Calculated properties

## triclinic ordered GeSe0.75S0.25 (space group P-1, No. 2), scandium-for-germanium substitution (Sc(Ge)), chemically ordered alloy, 2i lattice site, coordination shell of 1 S and 2 Se with mean radius 2.53 Å
DFT-HSE06 results
nearest-neighbour Sc–S distance, charge state +1: 2.50 angstrom
Sc off-site displacement, q = +1: 0.32 angstrom
nearest-neighbour Sc–S distance, charge state 0: 2.54 angstrom
Sc off-site displacement, q = 0: 0.38 angstrom